Calculations on SiH(NMe2)3 adsorbed on bare NiSi(010), in the setting Pnma, whose b is the shortest axis (undissociated, 0.89 molecules/nm²) with r2SCAN+rVV10 (remark: the thin slab distorts; the surface is metastable, as it has a lower form; at best metastable, as a reacted form is lower in r2SCAN+rVV10) yield a distortion energy of the surface on adsorption of 0.31 eV, an E<sub>def</sub>(adsorbate) of 1.89 eV, an adsorbate-slab interaction energy, excluding deformation energies of -4.13 eV and a ΔE<sub>c</sub>,nl on adsorption (nonlocal dispersion term) of -0.82 eV.
Calculations on the reaction O-[C4H12NSi]* + Hf(NMe2)4 → O-Hf(NMe2)3* + [C4H12NSi]NMe2 (Hf(NMe2)4 = tetrakis(dimethylamido)hafnium) at a full inhibitor layer of bis(dimethylamino)dimethylsilane (bound by SiMe2(NMe2)2 + H* → SiC4H12N* + C2H7N; 2.1 per nm²), less one molecule per cell, on a-SiO<sub>2</sub> slab with 4.1 surface OH per nm² (lateral cell area 1.45 nm², under 10 Pa of gas) with transition-state theory on optB88-vdW//r2SCAN+rVV10 (remark: not checked against measurements; one patch of a glass that a learned potential made; the reference layer relaxed to a lower form; the slab has a lower form; with estimated vibrations) yield a log10 k<sub>fwd</sub> (k<sub>fwd</sub> in s⁻¹, adsorbed reactant) at 250 °C of -5.9.
With rev-vdW-DF2//r2SCAN+rVV10, we obtain for the reaction OH(surface) + HCl(g) → Cl(surface) + H2O(g) on hydroxylated rutile SnO2(110), with 4.7 terminal OH and 4.7 bridging OH per nm², after replacing 7.0 OH per nm² by Cl (lateral cell area of 1.29 nm²) (remark: not checked against measurements; sensitive to the slab's thickness) an average reaction energy from zero to this coverage of -0.11 eV and a mean reaction energy between 4.7 nm⁻² and this coverage of 0.18 eV.
With RPBE on rescaled PBEsol geometries, we obtain for the step edge parallel to [011] between (100) terraces of TiN in Fm-3m, No. 225 (no reconstruction, monolayer-high) (remark: the same calculation in r2SCAN+rVV10 missed its lab check) a step energy anisotropy β(this step)/β(step ∥ [010]) of 1.50 and an E<sub>step</sub> per unit length (extrapolated to L → ∞ from terrace widths L = 4.5–13.4 Å) of 272.0 meV/Å.